First-principles data

CrSbF8 (space group C2/m); r2SCAN+U (remark: the magnetic order is undecided); net spin moment 0.30 μB per atom
Th₃BiSe₄Cl (space group Pm, #6); HSEsol; calculated band gap 0.26 eV
BeCrO3H (space group P-3m1); r2SCAN+rVV10; calculated band gap 2.09 eV
CsHgOBr (space group Cmcm); r2SCAN+rVV10; density 6.21 g/cm³; energy above the lowest-energy combination of other phases 40 meV/atom; cohesive energy (E_coh) 2.68 eV atom⁻¹